DFT results

r²SCAN predicts that Y₆Co₄NiPd (space group I4/mmm, tetragonal) (+1.2% uniaxial strain along [100]) has a mean atomic volume of 19.9 A^3/atom. DFT-LDA gives CoNi₂InSb (space group P3m1, trigonal) a mean atomic volume of 14.7 A^3/atom. r²SCAN gives Sr₂TaNO₃ (space group Cmcm, orthorhombic) (-1.2% biaxial strain in the (010) plane) a mean atomic volume of 14.5 A^3/atom. r²SCAN predicts that ordered Al₂As₀.₅Sb₀.₅Bi (space group P2/m, monoclinic) has a mean atomic volume of 23.4 A^3/atom. PET-OMAD-S (machine-learned potential) gives TaNb₂VN₄ (space group Pmm2, orthorhombic) a mean atomic volume of 10.1 A^3/atom. HISS gives SrMgCu2 (space group R-3m) a mean atomic volume of 23.9 A^3/atom. MACE-MPA-0 (machine-learned potential) predicts that ordered Hf₀.₅Ti₀.₅Ag (space group P4mm, tetragonal) has a mean atomic volume of 18.4 A^3/atom. r²SCAN gives YNi₃Cu₂ (space group P6/mmm, hexagonal) (+0.75% biaxial strain in the (0001) plane) a mean atomic volume of 13.8 A^3/atom.